DFT results

With r2SCAN+rVV10 with HSE06 band edges, we obtain for tetragonal germanium dioxide (100)/hexagonal molybdenum diselenide (0001) a valence offset (film less substrate) of -3.78 eV and a conduction offset (film less substrate) of -1.43 eV.